Calculated properties

Task: estimate the DD-r²SCANH with spin-orbit coupling result for Cu2BaTe2 (space group Pnma).
Answer: calculated band gap 1.12 eV